Computed values

[LAK on r2SCAN geometries] melt-quenched amorphous InGaZnO4 (quench rate 3 K/ps), O atom (bonded to 1 In, 2 Ga and 1 Zn; 3.68 Å from the defect) at interstitial H (charge +1; as a hydroxyl; nearest metals In at 2.6 Å, Zn at 2.6 Å, In at 2.6 Å, Ga at 2.7 Å and Zn at 2.9 Å) (remark: such values missed their lab check; a learned potential made the glass; includes a lasting rearrangement of the glass; the sign means little, as η is near 1): quadrupole coupling C_Q of ¹⁷O = -2.65 MHz
[r2SCAN meta-GGA] amorphous In-Ga-Zn oxide (In:Ga:Zn = 2:1:1), O atom (bonded to 2 In and 2 Zn at 2.03 to 2.25 Å), defect-free, quenched sample 4 (remark: such values missed their lab check; a learned potential made the glass): quadrupole coupling C_Q of ¹⁷O = 3.04 MHz, field-gradient asymmetry η = 0.82